| compound | space group | theory | remark | result |
|---|---|---|---|---|
| BaZnSi | P$\bar{6}$m2 | DFT-r2SCAN | - | elastic stiffness constant C$_{11}$ 106 GPa; elastic stiffness constant C$_{12}$ 26.6 GPa; elastic stiffness constant C$_{13}$ 20.0 GPa; elastic stiffness constant C$_{33}$ 89.1 GPa; elastic stiffness constant C$_{44}$ 28.2 GPa |
| Fe$_{2}$Rh | Cmmm | DFT-r2SCAN | - | elastic stiffness constant C$_{11}$ 360 GPa; elastic stiffness constant C$_{12}$ 114 GPa; elastic stiffness constant C$_{13}$ 154 GPa; elastic stiffness constant C$_{22}$ 355 GPa; elastic stiffness constant C$_{23}$ 154 GPa; elastic stiffness constant C$_{33}$ 329 GPa |
| CaPt2GaSn | P4/nmm | DFT-r2SCAN | elastically unstable | elastic stiffness constant C$_{11}$ 108 GPa; elastic stiffness constant C$_{12}$ 79.7 GPa; elastic stiffness constant C$_{13}$ 109 GPa; elastic stiffness constant C$_{33}$ 152 GPa; elastic stiffness constant C$_{44}$ 23.8 GPa; elastic stiffness constant C$_{66}$ -11.1 GPa |
| Sr$_{2}$CaMoN$_{4}$ | Pmn2$_{1}$ | DFT-r2SCAN | elastically unstable | elastic stiffness constant C$_{11}$ 112 GPa; elastic stiffness constant C$_{12}$ 77.5 GPa; elastic stiffness constant C$_{13}$ 59.5 GPa; elastic stiffness constant C$_{22}$ 129 GPa; elastic stiffness constant C$_{23}$ 74.2 GPa; elastic stiffness constant C$_{33}$ 78.1 GPa |
| LaZnF$_{5}$ | C2/c | DFT-r2SCAN | - | elastic stiffness constant C$_{46}$ -10.5 GPa |
| ZnMnSi$_{2}$O$_{6}$ | C2/c | r2SCAN+U | - | elastic stiffness constant C$_{44}$ 68.1 GPa; elastic stiffness constant C$_{55}$ 51.7 GPa; elastic stiffness constant C$_{66}$ 59.4 GPa; elastic stiffness constant C$_{15}$ 22.0 GPa; elastic stiffness constant C$_{25}$ 19.0 GPa; elastic stiffness constant C$_{35}$ 23.9 GPa |
| SrIr$_{4}$Sn$_{6}$ | I$\bar{4}$2m | DFT-r2SCAN | - | elastic stiffness constant C$_{11}$ 232 GPa; elastic stiffness constant C$_{12}$ 62.9 GPa; elastic stiffness constant C$_{13}$ 77.6 GPa; elastic stiffness constant C$_{33}$ 255 GPa; elastic stiffness constant C$_{44}$ 70.4 GPa; elastic stiffness constant C$_{66}$ 25.3 GPa |
| Ba$_{6}$PtS$_{5}$ | C2/m | r2SCAN+rVV10 | - | elastic stiffness constant C$_{46}$ 12.1 GPa |